Mg5Au (space group Cmmm)
functional: r2SCAN
interband ε2 (0.5 eV): 84
interband ε2 (0.75 eV): 71
interband ε2 (1 eV): 41
interband ε2 (1.25 eV): 31
interband ε2 (1.5 eV): 32
interband ε2 (2 eV): 20